Calculated properties

We ran hybrid DFT (HSE06) on a H–vacancy defect pair (H_i–V_O) in monoclinic HfO2 (charge -2, spin 1/2, on the O site with 4 Hf at a mean 2.20 Å, about C1 symmetry, nucleus: Hf with 6 O at 2.09 to 2.27 Å, with the most spin) (remark: hardly checked against measurements for such a metal; the orbital term is left out, and may be large; the isotropic part lacks core polarization) and found that its principal ¹⁷⁷Hf hyperfine value (smallest in size) is -9.99 MHz, its principal ¹⁷⁷Hf hyperfine value (middle in size) is -17.4 MHz and its principal ¹⁷⁷Hf hyperfine value (largest in size) is -30.5 MHz.
When a vacancy–C defect pair (V_O–C_O) in ordered Hf0.5Zr0.5O2 (Pc) (polar orthorhombic phase, Hf and Zr in alternate (001) planes, charge +1, spin 1/2, on the O site with 2 Hf and 2 Zr at a mean 2.19 Å and the O site with 2 Hf and 2 Zr at a mean 2.19 Å, about C1 symmetry, nucleus: Hf with 5 O at 2.04 to 2.20 Å and 1 C at 2.19 Å, 2.19 Å from the atom with the most spin) is calculated with hybrid DFT (HSE06) (remark: this charge is never the stable one; the isotropic part lacks core polarization), the principal ¹⁷⁷Hf hyperfine value (smallest in size) is -20.2 MHz, the principal ¹⁷⁷Hf hyperfine value (middle in size) is -22.5 MHz and the principal ¹⁷⁷Hf hyperfine value (largest in size) is -23.4 MHz.
We ran hybrid DFT (HSE06) on a Si-on-Hf antisite (Si_Hf) in HfSiO4 (I4_1/amd) (charge -1, spin 1/2, about C1 symmetry, nucleus: Hf with 8 O at 2.07 to 2.27 Å, 6.85 Å from the atom with the most spin) (remark: the isotropic part lacks core polarization) and found that its principal ¹⁷⁷Hf hyperfine value (smallest in size) is 2.11 MHz, its principal ¹⁷⁷Hf hyperfine value (middle in size) is 2.16 MHz and its principal ¹⁷⁷Hf hyperfine value (largest in size) is 2.51 MHz.